Calculated properties

clean GaAs(110) surface, O atom (bonded to C and Si, and to Ga of the surface; one of 2 alike) of intact adsorbed Si(OEt)4, coverage 0.74 per nm² | PBEsol ΔSCF on r2SCAN+rVV10 geometries (remark: its lab check passed, but had no case like this) | core-level O 1s binding energy (from the vacuum level of the adsorbate-free surface, calibrated to one measured line): 538.06 eV
hydroxylated α-cristobalite SiO₂(101) (4.9 OH/nm², single silanols), etch step (*O)3SiF + H2O(g) → (*O)2SiF(OH) + *OH (H2O breaking the Si-O back bond; biaxially strained by +2%), 1.70 nm² cell | r2SCAN+rVV10 (remark: not checked against measurements) | adsorption energy before reaction (negative if bound): -0.71 eV | reaction energy (from the separated reactants to the product): 0.21 eV | reaction energy (from the separated reactants to the product, at the best site found): -0.18 eV
AlH3(N(CH3)3) adsorbed on Al-terminated Al3Ti(110) precovered with 3.6 CH3CH(CH3)O per nm², 1.4 nm² cell | rev-vdW-DF2 (remark: the layer rearranges into a higher form than its reference, and a lower one may exist) | shortest bond from adsorbate Al to surface Al: 2.58 Å | shortest bond from adsorbate Al to surface Ti: 2.73 Å | shortest bond from adsorbate H to surface Ti: 1.84 Å | shortest bond from adsorbate H to surface Al: 1.77 Å | Al-N bond length within the adsorbate: 2.15 Å | C-N bond length within the adsorbate: 1.48 Å
a Ge dangling bond (backed by three Ge) with added H near the interface of GeO2 on Ge(001), 0.8 Å into the Ge from interface 1 | HSE06 hybrid DFT (remark: one site in one model; a lower structure may be missing; not checked against measurements) | passivation reaction energy (negative if exothermic) exchanging atoms with H2 molecules (Fermi level at mid-gap of Ge): -0.49 eV
P42/nmc-phase ZrO₂ with 12.5% Y and 6.25% Ge cation substitution, compensated by vacancies on 3.12% of the O sites, stress-free, one quasi-random Zr26Y4Ge2O62 cell | HSE06 on r2SCAN+rVV10 geometries (remark: the same calculation in r2SCAN+rVV10 missed its lab check; the polar phase is strongly distorted) | energy relative to the polar Pca21 phase: -44.1 meV per formula unit
solid Ag2(C10H19N2)2 (C10H19N2 has SMILES CC(C)(C)N=C1CCC(C)(C)[N-]1), molecular crystal, space group P21/c, 2 formula units per primitive cell | PBE0-D4//rev-vdW-DF2 (remark: the same calculation in rev-vdW-DF2 missed its lab check on differences between like compounds; melting and decomposition are ignored; this method overstates metal-organics' vapor pressures, on average over tenfold; a very soft mode may overstate the entropy and pressure) | log10 of the vapor pressure in Pa (25 °C): -6.5 | log10 of the vapor pressure in Pa (200 °C): 2.4 | log10 of the vapor pressure in Pa (250 °C): 3.9 | log10 of the vapor pressure in Pa (300 °C): 5.0 | sublimation temperature at a vapor pressure of 1 Torr: 463 K
clean Ge(111)-2×2 with adatoms, reaction SiH3CH3(g) → SiH3* + CH3* (dissociative adsorption; SiH3 goes to the Ge rest atom and CH3 to the Ge adatom) at an adatom and the nearest rest atom (bare Ge and bare Ge), 1.66 nm² cell | rev-vdW-DF2//r2SCAN+rVV10 (remark: r2SCAN+rVV10 missed its lab check on barriers) | activation barrier (from the adsorbed state): 1.69 eV | transition-state energy (relative to the separated reactants): 1.38 eV | reverse barrier: 1.92 eV | overall barrier (largest rise from any state to a later one): 1.69 eV
low-density amorphous structure of InGaZnO₄ at 5.24 grams per cubic centimetre, O atom (neighbours Zn at 1.81 Å (which has 3 O), Ga at 1.84 Å (4 O), In at 2.07 Å (4 O); 2.31 Å from the defect) at an O vacancy (charge +2; the missing O was bonded to 2 In and 2 Zn; nearest metals In at 2.4 Å, Zn at 2.4 Å, Zn at 2.5 Å, In at 2.7 Å and Ga at 3.4 Å) | r2SCAN with a full core hole (remark: such values missed their lab check; a learned potential made the glass) | shift of the onset of the O K-edge absorption (relative to the same atom without the defect): 0.21 eV | shift of the centroid of the O K-edge absorption (relative to the same atom without the defect): -0.06 eV
hydroxylated wurtzite ZnO(0001), with 5.6 bridging OH per nm², O atom (in C4H10AlO; bonded to C and Al, and to Zn of the surface) of the adsorbed product of the step O-H* + AlMe2(OiPr) → O-AlMe(OiPr)* + CH4, coverage 0.92 per nm² | r2SCAN+rVV10 (remark: the slab has an unscreened polarization field; the product may have lower forms) | bond length O-C: 1.44 Å | bond length O-Al: 1.87 Å | bond length O-Zn (to the surface): 2.06 Å | height above the adsorbate-free surface's top heavy atom: 0.7 Å
single Al adatom at a close-packed step on the Ir(100) surface | transition-state theory on RPBE with r2SCAN+rVV10's prefactor (remark: the same calculation in r2SCAN+rVV10 missed its lab check on barriers) | rate per path of hopping on the terrace (25 °C): 2.8e-05 s⁻¹ | rate per path of hopping on the terrace (100 °C): 0.091 s⁻¹ | rate per path of hopping on the terrace (250 °C): 910 s⁻¹ | rate per path of hopping on the terrace (400 °C): 150000 s⁻¹
clean (111) surface of rhodium, band of the symmetric Rh-C stretch of C bonded to O and three Rh (mixed with the motion of the slab's own bonds; one mode per cell) at the reacting site after the step Ni(CO)4 → Ni(CO)3* + CO*, 1.0 nm² cell | r2SCAN+rVV10 (remark: the product may have lower forms) | mean length of the stretching bonds: 2.065 Å | Cartesian force constant between the bond's two atoms (along the bond): 2.8 eV/Å² | share of the named motion in the band: 28 %
O monovacancy close to the am-SiO₂/beta-Ga₂O₃(2̄01) heterointerface, 6.1 Å into the β-Ga2O3 from interface 1, at a site bonded to 4 Ga, Fermi level at the VBM of β-Ga2O3, against O2 molecules | HISS (remark: one site in one model; not checked against measurements) | formation energy (charge +1): 1.94 eV | formation energy (charge 0): 5.33 eV